crystal; space group; case; method; result
Li2AuCl3; R-3m; -; r2SCAN+rVV10; formation energy per atom -1.50 eV/atom
CoRh(BO3)2; R-3; no spin; r2SCAN+U; incompressibility 236 GPa
monoclinic AgSn2Se3; C2/m; -; PBE; atomic volume 25.0 Å³/atom
tetragonal Na7Fe3O4S4; P-4; -; r²SCAN; "maximum magnetic moment on an individual atom 3.57 μ_B; net magnetization 0.00 T; energy of the lowest non-ferromagnetic order relative to the ferromagnetic state -228 meV per magnetic atom"